Crystal & Symmetry & Functional & Electron effective mass [m_e] \\
\hline
K2HgSeTe & P21/m & r2SCAN-L & 0.22 \\